crystal, space group, case, functional, remark, result
Cu, Fm-3m, "cleavage through a sheet of Mn on Cu sites in the (111) plane, 9.04 Mn per nm² or 1 per 2 primitive cells of the plane, neutral cell, cut between atomic planes 2.06 Å apart", r²SCAN, -, "largest atomic magnetic moment (at a rigid opening of 2.2 Å) 3.75 μB; largest atomic magnetic moment (rigidly separated, far apart) 3.76 μB"
beta-silicon nitride, -, "Bi substituting for Si (Bi_Si), charge -2, spin 1/2, about Cs symmetry, nucleus: Si with 4 N at 1.67 to 1.78 Å, 3.46 Å from the atom with the most spin, mean of 2 alike", PBEsol on HSE06 geometries, the isotropic part lacks core polarization, isotropic ²⁹Si hyperfine coupling a 0.65 MHz; axial ²⁹Si hyperfine coupling b (A∥ = a + 2b) -1.35 MHz
a-InGaO (In:Ga = 2:1), -, "O atom (bonded to 3 In and 1 Ga at 1.89 to 2.60 Å), defect-free, melt-quenched sample 5", HSE06 on r2SCAN geometries, such values missed their lab check; a learned potential made the glass, quadrupole coupling C_Q of ¹⁷O 4.67 MHz
Ti2CN, I41/amd, "Ge substituting for N (Ge_N), ordered alloy", RPBE on r2SCAN geometries, not checked against measurements, solution energy (against bulk Ge and N2) 5.70 eV
surface reaction SiH2I2* ⟶ SiHI2* + H* over Si-terminated MnP-type RhSi (011) (b < a < c) bearing 12.6 Si per nm² of precoverage, -, 1.58 nm² surface supercell, r2SCAN+rVV10//rev-vdW-DF2, the same calculation in rev-vdW-DF2 missed its lab check on clean surfaces' barriers; the search may have missed a lower arrangement of the layer, activation barrier from the adsorbed reactant 0.32 eV; reverse activation barrier from the separately adsorbed products 1.30 eV; energy of the transition state relative to the gas-phase reactant -0.34 eV
reaction Ru(EtCp)2(g) + 31/2 O2(g) → Ru(s) + 14 CO2(g) + 6 H2(g) + 3 H2O(g), -, -, ωB97M(2) with measured sublimation enthalpies, the same calculation in ωB97M-V missed its lab check, reaction enthalpy at 298 K -64.06 eV
gaseous Fe(CO)3(SMe2), -, name: tricarbonyl(dimethyl sulfide)iron, binary-encounter-Bethe (BEB) theory on G0W0 levels//ωB97X-D3(BJ), not checked against measurements; a ground state's spin is unsure, peak total electron-impact ionization cross section 23.7 Å²; electron energy at the peak of the ionization cross section 86 eV
"SiO2(101) (α-cristobalite, single SiOH: 4.9 nm⁻²)", -, "surface O atom (bonded to H and Si, and to Hf of the adsorbate; level with the adsorbate-free surface's top heavy atom) beside the adsorbed product of the step O-Hf(NEt2)3* + H2S → O-Hf(NEt2)2(SH)* + HNEt2 (earlier: Hf(NEt2)4 binds at O-H and loses NEt2 as HNEt2), adsorption density 0.61 nm⁻²", r2SCAN ΔSCF on r2SCAN+rVV10 geometries, "its lab check passed, but had no case like this; the product may have lower forms", "core-level O 1s binding energy (from the vacuum level of the adsorbate-free surface, calibrated to one measured line) 538.86 eV; core-level O 1s binding-energy shift (relative to the substrate's own line) 0.88 eV; initial-state part of the O 1s shift (relative to the substrate's own line) 0.87 eV; final-state (screening) part of the O 1s shift (relative to the substrate's own line) 0.01 eV"
"clean, 2×1-reconstructed (001) face of silicon", -, "band of the Sn-H stretch of SnH3 bonded to Ge (one mode per cell) at the reacting site after the step SnH4(g) → SnH3* + H* (at neighbouring atoms of two dimers in one row (bare Ge and bare Ge)), 2.4 nm² supercell", rev-vdW-DF2, not checked against measurements; the product may have lower forms, "infrared intensity (per cell, field normal to the surface) 20 km/mol"
Ti diffusion along the Σ5(310)[001] symmetric tilt GB in bcc W, -, -, r²SCAN, this method missed its lab check, "activation energy including any defect formation (along [001]) 3.91 eV; activation energy including any defect formation (along [1-30]) 3.91 eV; activation energy in the easiest direction minus the bulk's -1.67 eV; activation energy in the easiest direction minus the bulk's, plus the segregation energy -1.58 eV"
Si–N bond cleavage by aqueous HF2⁻ in the silicon nitride cluster model SiF3-N(SiH3)2, -, "6 extra explicit H2O, [etchant] = 1 M, associative pathway", PBE0-D3(BJ)/SMD//B3LYP-D4, "this method missed its lab check; no saddle was found, so a constrained structure stands in for it", "Gibbs energy of the first transition state relative to the separated reactants (Si-F forms, 25 °C) 40.5 kJ/mol"
Ge(100)-(2×1):H with one H per dimer atom, -, "etch step (*Ge)2(*GeH)Ge(CH3) + HF(g) → (*Ge)2GeF(CH3) + *GeH2 (HF breaking the Ge-Ge dimer bond), 1.28 nm² supercell", r2SCAN+rVV10, -, "change in the cell's outward dipole (at the transition state, from the surface before the step) -0.15 e Å; Hirshfeld charge of the reacting F atom (at the transition state) -0.16 e; Hirshfeld charge of the reacting H atom (at the transition state) 0.07 e; change in the cell's outward dipole (with the products adsorbed, from the surface before the step) -0.09 e Å"
PF2 on the Al-terminated (100) surface of NiAl, -, -, rev-vdW-DF2, this method missed its lab check; an adsorbate has partly split, "formation energy (against HF(g), PH3(g) and H2(g)) -3.34 eV"
Cl substitution for Ru at the coincidence-lattice interface between RuAl(110) and O-terminated α-quartz SiO2(0001), -, "substituting at the most open Ru lattice site, areal density one solute per 1.26 nm², 10:6 cell matching, rotation angle 0°, SiO2 in-plane strains of 1.1% and -1%", r²SCAN, "not checked against measurements; an idealized interface, with no sites tried inside the SiO2; the partner has distorted; the host has moments that may be an artifact; the interface was relaxed in a higher electronic state; the solute relaxes over 1 Å off that site", segregation energy from a substitutional site in bulk RuAl (negative if bound) -4.62 eV
Ni2Al3, P-3m1, "vacancy-mediated migration of Nb, on the Al sublattice, in a pair with one Al vacancy", PBEsol on r2SCAN geometries, not checked against measurements; a lower resting form in this method isn't counted; a structure wasn't relaxed in its final electronic state; an upper bound; activation energies built on it missed their lab check, migration barrier (within the (001) plane) 0.80 eV; upper bound on the migration barrier (in all three dimensions) 1.15 eV; top of the highest hop in which the guest moves (above the lowest guest-vacancy pair) 0.75 eV
bilayer of GaSe-type Ga2SSe (S-Ga-Ga-Se from the bottom) on GaS in AbbA BaaB stacking, -, "stacking sequence read from the bottom up, capital letters denote anions, lattice-matched by strain", r2SCAN+rVV10, not checked against measurements, interlayer spacing between the facing atomic planes 3.200 Å; electrostatic potential step (vacuum above minus below) 214.1 mV; interlayer shear mode of rigid layers 15.2 cm-1; interlayer breathing mode of rigid layers 29.4 cm-1; electron transfer from the lower layer to the upper -0.01 ×10¹² cm⁻²
the reaction SiCl3I* → SiCl2I* + Cl* on Si-terminated Mo5Si3(110), -, -, harmonic transition-state theory on RPBE//rev-vdW-DF2, DFT didn't follow the whole path, "log10 of the backward rate constant in s⁻¹ (300 °C, per site at unit coverages) 4.6; log10 of the reaction probability per collision from the gas (300 °C) -10.5"
"bare GaAs(110) following hydrogen adsorption, 5.9 × 10¹⁴ cm⁻² H added", -, surface unit cell of 1.35 nm², HSE06//r2SCAN+rVV10, r2SCAN+rVV10 missed its lab check on level shifts, shift of the vacuum level from the unmodified surface (against the potential deep in the slab) -0.13 eV
reaction Ir(CH2CHCHCH2)(Cp)* → Ir(Cp)* + CH2CHCHCH2* on Ir(211) precovered with 5.5 H per nm², -, 1.82 nm² surface supercell, harmonic transition-state theory on r2SCAN+rVV10//rev-vdW-DF2, "the same calculation in rev-vdW-DF2 missed its lab check on clean surfaces' barriers; may be too fast, as any rise to the separated fragments isn't counted", "log10 of the forward rate constant in s⁻¹ (200 °C) 12.1; log10 of the forward rate constant in s⁻¹ (300 °C) 12.3; log10 of the forward rate constant in s⁻¹ (400 °C) 12.4; log10 of the reaction probability per collision from the gas (300 °C, if the layer doesn't block it) 0.0"
rutile TiO2 with 3 V for Ti and 1 Li for Ti in 16 formula units, -, "lowest arrangement found, stress-free, space group P1, the ideal rutile cell's axes a ≤ b", GGA-PBEsol, "the same calculation in r2SCAN+rVV10 missed its lab check; functionals disagree on whether it's polar; the cell is polar, so this may be a frozen ferroelectric's response; undoped rutile TiO2 comes out much too soft", soft-mode frequency along a 61 cm-1; soft-mode frequency along b 61 cm-1; soft-mode frequency along c 90 cm-1; soft-mode share of the ionic permittivity along a 0.16; soft-mode share of the ionic permittivity along b 0.19; soft-mode share of the ionic permittivity along c 0.28
single W atom inserted into an amorphous SiN:H network with 20 at.% H, -, "in charge state +3, EF = (E_VBM + E_CBM)/2, averaged over the most favourable site per cell", DD-PBE0 on r2SCAN geometries, not checked against measurements; the glass is a bond-switching model; the glass settled further in some cells, solution energy (against a free W atom) -1.42 eV
indium-doped wurtzite Zn0.67Mg0.33O (12.5% of the cation sites) with 6.25% compensating cation vacancies, -, "no applied stress, one SQS realization with cell contents Zn23Mg16In6O48", r2SCAN+rVV10, -, mean Bader charge of Zn 1.28 e; mean Bader charge of Mg 1.74 e; mean Bader charge of In 1.86 e; mean Bader charge of O -1.43 e
reaction Ni(Me-amd)2(g) + 7 CH3CH2OH(g) → Ni(s) + 7 CH2CHOH(g) + 2 N2(g) + 8 CH4(g), -, "Me-amd: N,N'-dimethylacetamidinate", CCSD(T) with measured sublimation enthalpies, -, reaction enthalpy at 298 K 0.71 eV
PtAl, P213, "free-standing 1.22 nm thick (100) film, 10 atomic layers, both faces Al/Pt-terminated and cut 0.92 Å above the next Al/Pt layer, with 4.2 Cl atoms/nm² adsorbed in an ordered layer on the top face", PBEsol + non-self-consistent spin-orbit coupling on rescaled r2SCAN geometries, -, density of states at the Fermi level (per atom of the conductor) 0.238 states/(eV atom)